r2SCAN+rVV10 gives Cd(H2PO3)2·H2O in P-1 a rigidity modulus of 17 GPa and a tensile modulus of 44 GPa.